Calculated properties

magnesium titanate, Cl-for-O substitution (Cl_O) in a sheet, 1 in 18 by DFT-HSE06 -> calculated largest gap near E_F 3.161 eV, calculated gap between the highest occupied and lowest unoccupied levels 1.701 eV, total spin magnetic moment of the cell 1 μB, maximum atom-resolved spin moment 0.448 μB